First-principles data

NbRu₂Si₂Zr (space group #6) by r²SCAN → minimum distance from Nb to its nearest neighbors 2.662 angstrom, longest Nb bond length in the first coordination shell 3.411 angstrom
N₆Nb₂Ta₃V (space group #6) by GGA-PBE → minimum distance from Nb to its nearest neighbors 2.197 angstrom, longest Nb bond length in the first coordination shell 2.271 angstrom
C₂NbSi (space group #6) by r²SCAN → minimum distance from Nb to its nearest neighbors 2.023 angstrom, longest Nb bond length in the first coordination shell 2.428 angstrom
ordered Ta₀.₅Nb₀.₅P₂ (space group #8) by GGA-PBE → minimum distance from Nb to its nearest neighbors 2.580 angstrom, longest Nb bond length in the first coordination shell 2.634 angstrom